1. rutile SnO2 (space group P4_2/mnm), S_O, in its lowest form at each charge: DFT-HSE06 (remark: not checked against measurements) algebraically smallest eigenvalue of P_ij, the elastic dipole tensor, in the 0 charge state (positive if the crystal expands) 5.2 eV, middle principal value of the elastic dipole tensor P_ij at q = 0 (positive = expands the crystal) 18.0 eV, highest principal component of the elastic dipole tensor, P_max (charge state 0, positive for expansion of the host) 27.7 eV
2. GaP, Sr_Ga: DD-RSH-CAM (remark: not converged with the cell's size; this method missed its lab check) charge-state transition level (+1/0) referenced to the VBM 0.47 eV, charge-state transition level (+1/0) under the CBM 1.84 eV
3. Zr at the Rh Σ11 (113) symmetric tilt GB with [1-10] tilt axis (fcc), one solute atom per 0.84 nm²: DFT-r2SCAN (remark: not checked against measurements) E_seg^FS (substitutional site in bulk Rh → as-cleaved surface site, negative = bound) -0.31 eV
4. aqueous Si-Si bond cleavage of Si(OH)F-Si by HF2⁻ plus NH4⁺, ten-atom silicon cage capped with H, edge site, as on the (100) face (cluster model), 3 further explicit waters, etchant at 1 mol/L, its parts already together, associative path: PBE0-D3(BJ)/SMD//B3LYP-D4 (remark: this method missed its lab check) Gibbs free energy of association of the separated reactants into the reactant complex at 25 °C 10.3 kJ/mol, relative Gibbs free energy of TS1 (Si-F bond forming and 2 H transfers, 25 °C, separated reactants set to zero) 40.9 kJ/mol, free-energy difference at 25 °C (first intermediate, an adduct, minus separated reactants) 18.5 kJ/mol, Gibbs free energy of TS2 (Si–Si bond cleavage) relative to the separated reactants at 25 °C 47.1 kJ/mol, Gibbs free energy of the second intermediate (bond cleaved, new group on the central atom) relative to the separated reactants at 25 °C 35.7 kJ/mol, G(product complex) − G(separated reactants) at 25 °C -77.3 kJ/mol
5. amorphous oxide with a metal composition of In:Ga:Zn = 5:1:6, O atom (bonded to 2 In and 1 Zn; 2.71 Å from the defect) at an O vacancy holding one H (charge -1; as H on metal; the missing O was bonded to 2 In and 1 Ga; nearest metals Ga at 1.6 Å, In at 1.7 Å, In at 2.4 Å, Zn at 3.3 Å and Zn at 3.7 Å): DFT-r2SCAN (remark: such values missed their lab check; a learned potential made the glass; it may ionize in a larger cell; metals trap two of the electrons, and in HSE06 such forms are almost never as stable as charge +1) nuclear quadrupole coupling constant C_Q of ¹⁷O 4.19 MHz, electric field gradient asymmetry parameter 0.47
6. HfZrO4 (space group Pc), Sr_Hf-C_O complex, polar orthorhombic phase, Hf and Zr in alternate (001) planes, charge 0, on the O site with 2 Zr at 2.04 to 2.16 Å and 1 Hf at 2.13 Å: DFT-r2SCAN Bader charge of one O atom 2.8 Å from the defect center -1.23 e, Bader charge of one O atom 2.9 Å from the defect center -1.33 e, Bader charge of one O atom 3.0 Å from the defect center -1.34 e, Bader charge of one O atom 3.1 Å from the defect center -1.30 e, Bader charge of one O atom 3.3 Å from the defect center -1.32 e, Bader charge of one O atom 3.7 Å from the defect center -1.34 e
7. OH⁻-induced splitting of Ti(OH)3-OTi(OH)3 (TiO2 model cluster) at its Ti–O bond under aqueous conditions, 1 further explicit water, etchant at 1 mol/L, hydrolysis: ωB97M-V/C-PCM//B3LYP-D4 (remark: this method missed its lab check; the change with temperature is unreliable; the metal has fewer neighbors than in many solids, so may react far more easily than its film; the metal may hold too few waters; with so few waters the barrier may be far off; ωB97M-V's barriers on metals are below measured ones; forms with a further bridge, which can be much lower, were left out) log₁₀(k_TST/s⁻¹) per bond (80 °C, [etchant] = 1 M) 9.1
8. Mo(110) (clean surface), intact adsorbed AlHMe2, coverage 0.89 per nm²: r²SCAN on r²SCAN+rVV10 geometries (remark: partly dissociated, with a bond stretched by over 18%; at best metastable, as a reacted form is lower) work function Φ of the adsorbate/substrate system 4.37 eV
9. monoclinic HfO2, F_i-Ba_Hf complex, charge -1, on the O site with 3 Hf at 2.04 to 2.14 Å, atom: Ba with 7 O at 2.41 to 2.70 Å and 1 F at 2.42 Å, part of the defect: PBEsol ΔSCF on r²SCAN geometries (remark: such values missed their lab check, which had only other elements) Ba 3d binding energy minus that of barium substituting for hafnium in charge state -2 0.45 eV
10. reaction Ir(MeCp)(cod)* + O* → Ir(cyclo[C(CH2)CHCHCHCH])(cod)* + OH* on Ir(111) precovered with 7.4 O per nm², 1.61 nm² cell, cod: 1,5-cyclooctadiene: RPBE//rev-vdW-DF2 (remark: the barrier may be too high, as the path starts above the reactants' lowest state; it binds differently on the clean surface; the clean surface's cell may differ in width) transition-state destabilisation relative to the clean surface, both energies referenced to the gas (positive = less stable) -0.09 eV
11. Zr/1T-ZrS2 monolayer with one upper-face S monovacancy (one Zr atom, no substrate): HSE06+rVV10 on r²SCAN+rVV10 geometries (remark: not checked against measurements) ΔE‡ for passage through the sheet from the most stable site 2.45 eV
12. H3O⁺-promoted hydrolysis of the Si–N bond of the Si3N4 model cluster SiF3-NHSi(NH2)3 in water, 3 further explicit waters, etchant at 1 mol/L, associative path: ωB97M-V/C-PCM//B3LYP-D4 (remark: this method missed its lab check; the change with temperature is unreliable; ωB97M-V's Si-N barriers are far below those from measured etch rates) log₁₀(k_TST/s⁻¹) per bond (80 °C, [etchant] = 1 M) 7.0, log₁₀(k_TST/s⁻¹) per bond (160 °C, [etchant] = 1 M) 8.0
13. the gas-phase oxidative addition RhCl3 + Cl2 → RhCl5: PW6B95-D3(BJ)//ωB97X-D3(BJ) (remark: the same calculation in ωB97M-V missed its lab check on activation energies; a ground state's spin is unsure; spin-contaminated) ΔH‡ (298 K, singlet path, vs. separated reactants) 35.6 kJ/mol
14. MgO, V_Mg-Ga_Mg complex, charge 0, spin 1/2, about Cs symmetry: DD-PBE0 on HSE06 geometries (remark: HSE06, which gave the structure, may spread the hole too far) combined contribution of all gallium atoms to the net spin magnetisation 0.00 electrons, combined contribution of all magnesium atoms to the net spin magnetisation -0.01 electrons, combined contribution of all oxygen atoms to the net spin magnetisation 1.01 electrons
15. amorphous oxide with a metal composition of In:Ga:Zn = 5:1:3, O atom (bonded to 2 In and 2 Zn at 2.01 to 2.22 Å), defect-free, quenched sample 6: r²SCAN with semicore states (remark: such values missed their lab check; a learned potential made the glass) nuclear quadrupole coupling constant C_Q of ¹⁷O 2.45 MHz
16. aqueous [In(C6H18N4)(H2O)2]³⁺, octahedral, singlet, ligand bound by 4 amine N; ligand, in any protonation state: triethylenetetramine: ωB97M-V/SMD//B3LYP-D4 with 12 explicit outer waters net IAO charge on the outer-sphere waters 0.54 e
17. theta-Al2O3, F_O-F_O complex, charge +1, spin 1/2, on the O site with 3 Al at a mean 1.83 Å and the O site with 3 Al at a mean 1.79 Å, about C1 symmetry, nucleus: O with 4 Al at 1.76 to 1.98 Å, 1.76 Å from the atom with the most spin: DFT-HSE06 (remark: this charge is never the stable one) a_iso(¹⁷O) -58.3 MHz, axial component of the ¹⁷O hyperfine tensor, (A∥ − A_iso)/2 -6.57 MHz, ¹⁷O quadrupole coupling constant -0.68 MHz, asymmetry parameter η 0.59, spin-up minus spin-down electron count in the atom's Voronoi cell 0.047 electrons, site-projected net spin of s character (PAW sphere) 0.006 electrons
18. α-cristobalite SiO2(101) with 4.9 single silanols per nm², etch step (*CH2)(*O)2SiF + H(g) → (*CH2)(*O)SiHF + *O• (H• breaking the Si-O back bond, from the Si side; CH2 in place of one of the site's O neighbours), 1.63 nm² cell: transition-state theory on r²SCAN+rVV10 (remark: this method missed its lab check on barriers; a lower path may exist; semilocal DFT tends to lower or remove radicals' barriers; the saddle may be that of another motion) log₁₀ of the barrier-crossing rate (s⁻¹ per free site) from the gas phase at 25 °C and 1 Torr -31.3, log₁₀ of the barrier-crossing rate (s⁻¹ per free site) from the gas phase at 250 °C and 1 Torr -15.8, log₁₀ of the barrier-crossing rate (s⁻¹ per free site) from the gas phase at 600 °C and 1 Torr -7.5
19. GaAs (space group F-43m), B on Ga's site at the As core of the Lomer edge dislocation, Burgers vector 1/2⟨110⟩, line along ⟨110⟩, glide plane (001), core structure: 5/7 ring, one defect per 16.0 Å of line: DFT-r2SCAN (remark: the crystal between the cell's cores is strongly sheared) nearest-neighbor distance of B in bulk, q = 0 2.17 Å, Löwdin charge of B in the bulk, charge state 0 -0.37 e, relaxation volume Ω_rel in the bulk for charge state 0 -21.4 Å3
20. amorphous oxide with a metal composition of In:Ga:Zn = 2:1:3, Ga atom (bonded to 4 O; 3.44 Å from the defect) at an O vacancy (charge +2; the missing O was bonded to 2 In and 1 Zn; nearest metals Zn at 2.4 Å, Zn at 2.6 Å, In at 2.7 Å, In at 3.0 Å and In at 3.1 Å): HSE06 on r²SCAN geometries (remark: such values missed their lab check; a learned potential made the glass) ⁷¹Ga QCC (C_Q) 21.3 MHz
21. amorphous indium-zinc oxide (1:5 In:Zn), H atom (neighbours Zn at 1.68 Å (which has 3 O), In at 2.21 Å (5 O); nearest O at 2.59 and 2.86 Å) at an O vacancy holding one H (charge +1; as H on metal; the missing O was bonded to 2 In and 2 Zn; nearest metals Zn at 1.9 Å, In at 2.2 Å, In at 2.4 Å, Zn at 2.7 Å and Zn at 3.6 Å): LAK on r²SCAN geometries (remark: such values missed their lab check, which had only other elements; a learned potential made the glass) ²H QCC (C_Q) 0.051 MHz, electric field gradient asymmetry parameter 0.31
22. second transition state in the aqueous cleavage of the Si-H bond of Si(SiH3)(SnH3)(OH)-H (a cluster model of SiGeSn) by F⁻, 3 further explicit waters, etchant at 1 mol/L, associative path; at this point: Si-H breaks and 3 H transfers: B3LYP-D4/C-PCM Si-H bond distance (bond to the leaving group) 2.066 Å, abs(ν_imag) 610 cm^-1
23. adjacent Nb-on-Mo and C-on-S substitution pair in suspended monolayer 2H-MoS2: rev-vdW-DF2 (remark: not checked against measurements) binding energy (positive if bound) for neutral pair from neutral constituents 0.02 eV
24. the intermediate in the aqueous oxidation of the Si-Si bond of Si(OH)F-Si on an edge of a ten-atom cage cut from silicon and capped with H, as on a (100) face (a cluster model of silicon) by H2SO5, 3 further explicit waters, etchant at 1 mol/L, its parts already together, multistep oxidation; at this point: adduct: ωB97M-V/SMD//B3LYP-D4 Wiberg bond index of the Si–Si bond to the leaving group 0.84, central Si atomic charge (IAO) 1.19 e, leaving-silicon IAO charge -0.02 e